Computed values

| compound | symmetry | system | functional | remark | result |
|---|---|---|---|---|---|
| Be2Zn4S2Te3Se | C2 | - | PET-MAD-S 1.6 (machine-learned potential) | - | formation energy -0.72 eV atom⁻¹ |
| InB3Sb2As2 | Amm2 | -3% biaxial strain in the (001) plane | TM | doubtful: it relaxed to a cell whose proportions differ from the given one's by over 8% | DOS within ~0.2 eV of EF 0.188 states/eV per atom; E(ε) − E(0) 16.11 meV atom⁻¹; ⟨σ∥⟩ (tension positive) -4.973 GPa |
| AgHfLiZr | P4mm, No. 99 | - | optB86b-vdW | - | DOS within ~0.2 eV of EF 0.507 states/eV per atom |
| AlAs₂B₄Sb₃ | Imm2, No. 44 | +0.75% uniaxial strain along [001] | DFT-PBEsol | without LO-TO splitting | maximum zone-center phonon frequency (no LO-TO splitting) 625 cm-1 |